Computed values

At the DFT-PBEsol level, ClF$_{2}$Na (R$\bar{3}$m, #166) shows an enthalpy of formation of -1.65 eV atom⁻¹.
According to optB86b-vdW, NaLiNi2O4 (P-1) (remark: doubtful: it includes the strain energy of another functional's geometry) has an enthalpy of formation of -1.38 eV atom⁻¹.
According to WC, FePt2Hg (P4/mmm) (remark: doubtful: it includes the strain energy of another functional's geometry) has an enthalpy of formation of -0.25 eV atom⁻¹.
According to DFT-PBEsol, NTi$_{6}$ (P$\bar{3}$1m, #162) has an enthalpy of formation of -0.60 eV atom⁻¹.
According to DFT-r2SCAN, TlAlCl2F4 (C2/m) has an enthalpy of formation of -2.36 eV atom⁻¹.
At the PET-MAD-S 1.6 (machine-learned potential) level, Cu$_{2}$SnY (Fm$\bar{3}$m, #225) shows an enthalpy of formation of -0.39 eV atom⁻¹.
At the r2SCAN+rVV10 level, MgSrRh4 (F-43m) shows an enthalpy of formation of -0.19 eV atom⁻¹.
According to DFT-r2SCAN, CsZnI3 (Cmc21) has an enthalpy of formation of -1.31 eV atom⁻¹.